| compound | symmetry | method | theoretical VBM–CBM gap [eV] |
|---|---|---|---|
| InGaF4 | #63 | DFT-HSE06 | 3.66 |
| Li2AgSbS4 | #82 | DFT-HSE06 | 2.48 |
| Ca2ZrPt4Ga3 | #115 | DFT-r2SCAN | 0.00 |
| RbMn2PuCl8 | #155 | DFT-HSE06 | 3.35 |
| Rb2As3 | Fmmm | DFT-HSE06 | 0.94 |
| RbLaTeCl2 | #63 | DFT-HSE06 | 1.88 |
| SrNi6P2 | #65 | DFT-r2SCAN | 0.00 |
| C34H30N4S2 | P-1 | DFT-HSE06 | 0.81 |